DFT results

Ru(0001), with a quarter layer of O in hcp hollows (2×2), surface Ru atom (bonded to O and 9 Ru, and to Si of the adsorbate; 1.0 Å below the adsorbate-free surface's top heavy atom; one of 2 alike) beside intact adsorbed SiH3, coverage 0.99 per nm² | r²SCAN+rVV10 (remark: at best metastable, as a reacted form is lower) | Ru-O bond distance: 2.05 angstrom | Ru-Ru bond length (min): 2.57 angstrom | longest Ru-Ru bond distance: 2.85 angstrom | Ru(surface)-Si(adsorbate) bond distance: 2.45 angstrom